Crystal & Symmetry & Case & Functional & Remark & Result \\
\hline
regular Si–O bond near the interface between amorphous SiO₂ and amorphous Y₂O₃ on top of it & - & 0.7 Å into the amorphous SiO2 from interface 1, total charge 0, reaction: among the atoms of Si-O + a free H atom, a step that breaks Y-O, Y-O and Si-O and forms Y-O, Y-O, Y-O and O-H & HISS & one path at one site in one model; a more direct path may be much lower; an end point may not be fully relaxed; may include a change elsewhere in the stack; not checked against measurements & activation barrier in the forward direction 1.36 eV; activation energy of the reverse reaction 1.94 eV \\
second transition state in the aqueous cleavage of the Si-Si bond of SiH₂(SiH₃)-SiH₃ (a cluster model of silicon) by water & - & 6 further explicit waters, in pure water, direct path with no adduct; at this point: H transfer & ωB97M-V/SMD//B3LYP-D4 & - & IAO atomic charge at the Si centre 0.83 e; IAO charge q(Si) of the leaving atom -0.09 e \\
HfZrO₄ & No. 7 & Ta substitutional on Hf (Ta_Hf), polar orthorhombic phase, Hf and Zr in alternate (001) planes, charge 0, spin 1/2, about C1 symmetry, nucleus: O with 1 Ta at 2.04 Å, 1 Zr at 2.14 Å and 1 Hf at 2.15 Å, 2.04 Å from the atom with the most spin & hybrid DFT (HSE06) & - & p contribution to the site's PAW-sphere spin magnetisation 0.004 electrons \\
amorphous InGaZnO_x (In/Ga/Zn molar ratio 1/1/2) & - & O atom (neighbours Zn at 1.96 Å (which has 4 O), Zn at 2.04 Å (4 O), In at 2.15 Å (6 O), In at 2.15 Å (5 O)), pristine structure from quench run 6, 1 eV line broadening, absolute energy scale set by the measured peak of ZnO & r2SCAN with a full core hole & such values missed their lab check; a learned potential made the glass & O K-edge onset energy (σ = 0.25 Mb) 531.61 eV; center of gravity of the O K-edge absorption from 528 to 548 eV 538.67 eV; 1st peak energy in O K-XANES (of 4 peaks) 532.8 eV; O K-edge NEXAFS peak energy (2nd peak out of 4) 538.1 eV; photon energy at the 3rd of 4 O K-edge absorption maxima 543.9 eV; X-ray absorption peak energy E_p (O K edge, 4th of 4 peaks) 545.6 eV \\
4H-SiC & - & vanadium substitutional on Si neighboring antisite C on the Si sublattice, 4H polytype, charge +1, Cs symmetry, local vibrational mode: the highest of 6 found about its light atoms, mostly of atoms other than the defect's C, in a phonon gap & RPBE at r2SCAN's lattice & its lab check passed, but had no case like this; the defect has a further local mode, which wasn't calculated & harmonic frequency ω 703 cm^-1 \\
Mo(NH₃)Cl₅* → Mo(NH₂)Cl₅* + H* on the Mo/N-terminated β-Mo₂N(001) surface & - & - & rev-vdW-DF2 & this method missed its lab check; the path may rise further; only an estimate, as no saddle converged & forward activation barrier from the adsorbed reactant 0.64 eV \\
fluorinated monoclinic HfO2(-111), with 18.3 F per nm² & - & surface F atom (bonded to 2 Hf; 3.3 Å below the adsorbate-free surface's top heavy atom) beside adsorbed atomic O, coverage 0.76 per nm² & HSE06 ΔSCF on r2SCAN+rVV10 geometries & its lab check passed, but had no case like this; the surface is metastable, as it has a lower form; a bond of the surface opens & F 1s core-level binding energy (CLBE, from the surface's pre-adsorption vacuum level, aligned to one measured peak) 693.18 eV \\
HfSiO4 & I41/amd & Al on Si's site next to Ti on Hf's site, charge +1, spin 1, about C1 symmetry, nucleus: Ti with 8 O at 1.94 to 2.35 Å, part of the defect, 4.49 Å from the atom with the most spin & PBEsol on HSE06 geometries & not checked against measurements; the sign means little, as η is near 1 & ⁴⁷Ti quadrupolar coupling constant -39.6 MHz \\
aqueous-phase scission of the silicon–nitrogen bond in Si(CH₃)₃-NHSiH₃ (a molecular model for SiCN) by the H₂PO₄⁻ ion & - & 1 M etchant, +3 explicit H2O, direct reaction, no adduct formed & LC-ωPBE-D3(BJ)/SMD//B3LYP-D4 & this method missed its lab check & Gibbs free energy of the reactant complex relative to the separated reactants at 25 °C 15.0 kJ mol⁻¹; ΔG‡ relative to separated reactants (Si-O forming, Si-N breaking, 25 °C) 83.5 kJ mol⁻¹; ΔG of the product complex vs. separated reactants (25 °C) -30.0 kJ mol⁻¹ \\
clean (101) surface of anatase TiO₂ & - & etch step *Ti + *OH + HCl(g) → *Ti-Cl + H2O(g) (HCl turning OH into H2O; once the site has reacted with 1 HCl), cell area 1.16 nm² & rev-vdW-DF2//r2SCAN+rVV10 & not checked against measurements; a higher saddle may lie on the way; the barrier may be largely the molecule's release from another site & overall barrier including desorption (largest rise from any state to a later one) 0.67 eV \\
normal spinel MgAl₂O₄ & - & interstitial Ti atom (Tiᵢ) & DFT (r2SCAN) & - & QTAIM charge of the Ti atom with the defect in the +4 charge state 2.32 e; QTAIM charge of the Ti atom with the defect in the +3 charge state 1.97 e; QTAIM charge of the Ti atom with the defect in the +2 charge state 1.49 e; QTAIM charge of the Ti atom with the defect in the +1 charge state 0.90 e; QTAIM charge of the Ti atom with the defect in the 0 charge state 0.38 e \\
surface reaction SiBr₂(CH₃)₂_ads → SiBr₂CH₃_ads + CH₃_ads over W(110) & - & - & harmonic transition-state theory on RPBE//rev-vdW-DF2 & the path may rise further; only an estimate, as no saddle converged; further bonds break past the saddle; the reactant is unbound in this method, so this means little & log10(k_1/s⁻¹), forward step, T = 200 °C 4.8; log10(k_1/s⁻¹), forward step, T = 300 °C 6.1; log10(k_1/s⁻¹), forward step, T = 400 °C 7.0 \\
polar Pca2₁ Hf₀.₅Zr₀.₅O₂ with cation-site Al and anion-site H fractions of 6.25% and 3.12% respectively & - & fully relaxed, one Hf₁₅Zr₁₅Al₂O₆₂H₂ special quasirandom structure (SQS), single-domain, x_1 along the long axis and x_3 along P, with P referenced to fluorite & r2SCAN+rVV10 & not checked against measurements & piezoelectric tensor component d33 -2.4 pm/V; piezoelectric tensor component d31 -3.0 pm/V; piezoelectric tensor component d32 -2.1 pm/V; piezoelectric tensor component d15 -3.5 pm/V; piezoelectric tensor component d24 8.7 pm/V; effective piezoelectric coefficient d33,f of a clamped film along c -3.96 pm/V \\
Si0.5Ge0.5(100), with OH on each dimer's Si and H on its Ge, on alternate sides of the row & - & C atom (in C8H25N4Zr; bonded to 3 H and N; one of 8 alike) of reacted Zr(NMe2)4 (turned into C8H25N4Zr (with H from the slab, on O)), coverage 0.82 per nm² & HSE06 ΔSCF on r2SCAN+rVV10 geometries & its lab check passed, but had no case like this; one random arrangement of the alloy; other products may be lower & C 1s core-level binding energy (CLBE, from the surface's pre-adsorption vacuum level, aligned to one measured peak) 290.37 eV \\
reaction Al(CH3CH(CH2)CH3)2(Cp)* → Al(CH3CH(CH2)CH3)2* + (Cp)* on Al/Cu-terminated η2-CuAl(001) (axes b < c < a) & - & - & rev-vdW-DF2 & - & Al-C bond length in the transition state (breaking bond) 2.74 angstrom; ν‡ (magnitude of the imaginary frequency, fixed slab) 25 cm^-1; transition-state net Bader charge of the adsorbate -0.36 e; ΔE_ZPE‡ for the forward reaction 0.03 eV \\
an extra Pt atom in amorphous Si2N2O & - & mean over cells' lowest sites & r2SCAN+rVV10 on r2SCAN geometries & not checked against measurements; a learned potential made the glass; the guest binds to a flaw of the glass in some cells & ε(0/+1) − E_v 0.26 eV; ε(−1/0) − E_v 2.64 eV \\